Simulation summary

crystal, symmetry, functional, net spin moment [μB per atom]
KCuMnN2, P-4m2, GGA-PBEsol, 0.58